Calculated properties

- cubic CaGeO3 perovskite (Pm-3m): HISS theoretical lowest direct bandgap 5.185 eV
- NaZnTeH (R-3m): optB86b-vdW hole effective mass mh* harmonically averaged over directions 1.000 m0
- ScBiO2I2 (P4mm): rVV10 (remark: doubtful) hole effective mass mh* harmonically averaged over directions 0.651 m0
- hexagonal MoP, +3.6% shear, axes [11-20] and [0001]: optB88-vdW frequency of the lowest Γ-point optical mode (negative values denote imaginary frequencies) 353.9 cm-1
- α-Ga2O3 (R-3c), +1% biaxial strain in the (10-10) plane: PET-OMAD-S (machine-learned potential) strain energy 2.157 meV per atom, average in-plane stress (tensile positive) 3.486 GPa
- eta-Mn3N2 (I4/mmm), biaxially strained by +3% in the (001) plane, cell otherwise fixed: PET-OMat-S (machine-learned potential) frequency of the highest optical mode at Γ in the computed cell 518.2 cm-1, strain energy 18.78 meV per atom, average in-plane stress (tensile positive) 9.549 GPa
- AlSbAs2 (Cm): SG4 formation energy per atom -0.08 eV per atom
- InAsS (P2_1/m), +0.8% axial strain in the [100] direction: DFT-LDA cell volume per atom 20.8 A^3/atom
- In2AlPSb2 (I-4m2): MACE-MPA-0 (machine-learned potential) frequency of the lowest Γ-point optical mode (negative values denote imaginary frequencies) 56.69 cm-1
- PbCd2SSe2 (P-3m1): r2SCAN meta-GGA theoretical density 7.146 g/cm³, mean nearest-neighbour (NN) spacing 2.851 angstrom, unit-cell parameter a 4.075 angstrom, lattice parameter c 10.05 angstrom, Cd-site bond length averaged over the 6 nearest neighbours 2.816 angstrom
- MgGeSnS3 (P3m1): DFT (PBEsol) elastic constant C33 110.8 GPa, elastic constant C44 50.20 GPa, VRH Poisson's ratio 0.266, aggregate compressional wave velocity VP 5.356 km s⁻¹, vt (polycrystal) 3.023 km s⁻¹, θD from the mean sound velocity 367.2 K
- LiZrAsO5 (C2/c): r2SCAN+rVV10 (remark: doubtful) hole effective mass mh* harmonically averaged over directions 0.750 m0